DFT results

Compound; Symmetry; System; Method; Result
In4P3N; Cm, no. 8; -; SevenNet-0 (machine-learned potential); heat of formation -0.03 eV per atom
Ga2AlP3; I-4m2, no. 119; at a pressure of 4.5 GPa; PET-OMat-S+D3(BJ) (machine-learned potential); mean atomic volume 19.2 Å3/atom